Computed values

Task: estimate the DFT-r2SCAN result for Ta2Rh3Pd3 (Pmmm, no. 47).
Answer: bare conduction-electron plasma energy Ep 3.60 eV, smallest principal value of unscreened ħω_p 3.25 eV, lowest plasmon energy ħω_pl 9.60 eV, opaque-surface solar absorptance α_sol 41 %, daylight transmittance of a 10 nm film 10 % and hyperbolic window width 0.00 eV